Computed values

transition-state theory on rev-vdW-DF2//r2SCAN+rVV10 run on O-precovered Ru(0001) (θ = 0.25 ML, hcp hollows, 2×2 structure), methoxo(methyl)bis(methylcyclopentadienyl)hafnium adsorbed, 1.01 nm² cell (remark: not checked against measurements; crowded by its periodic images) finished: activation energy for molecular desorption from the Arrhenius equation at 250 °C = 1.28 eV, log10 of the rate coefficient for molecular desorption in s⁻¹ at 150 °C = 6.4, log10 of the rate coefficient for molecular desorption in s⁻¹ at 250 °C = 9.4, log10 of the rate coefficient for molecular desorption in s⁻¹ at 350 °C = 11.3, log10 of the rate coefficient for molecular desorption in s⁻¹ at 450 °C = 12.7